Computed values

| Compound | Space group | Case | Theory | Remark | Result |
|---|---|---|---|---|---|
| polar o-phase (Pca21) Hf₀.₅Zr₀.₅O₂ (111) film with 6 layers of metal ions and vacuum on both sides | - | polar axis c, Hf and Zr in alternating planes, 1×2 cell, with 2 OH⁻ on the positive face and 2 H⁺ on the negative face, doped with 2 La for Hf and 1 O vacancy per 91 Å² cell, dopants in the outermost cation layer at the positive face | r2SCAN+rVV10 | not checked against measurements; includes a lasting rearrangement of the host | mean change on doping in the bond vectors of cation layer 1 (counted from the polarization's positive face) 0.44 Å; mean change on doping in the bond vectors of cation layer 2 (counted from the polarization's positive face) 0.09 Å; mean change on doping in the bond vectors of cation layer 3 (counted from the polarization's positive face) 0.02 Å; mean change on doping in the bond vectors of cation layer 4 (counted from the polarization's positive face) 0.01 Å; mean change on doping in the bond vectors of cation layer 5 (counted from the polarization's positive face) 0.00 Å; mean change on doping in the bond vectors of cation layer 6 (counted from the polarization's positive face) 0.00 Å |
| Al | Fm-3m | kink in the B step (close-packed, with a triangular microfacet) on the (111) surface, unreconstructed, from the vicinal (17 19 9) surface with kinks 12.8 Å apart and terraces 8.2 Å wide | PBEsol | - | lowering of the kink energy by relaxation 37 meV; number of missing neighbours per kink (within 3.41 Å, beyond the straight step's) 1 |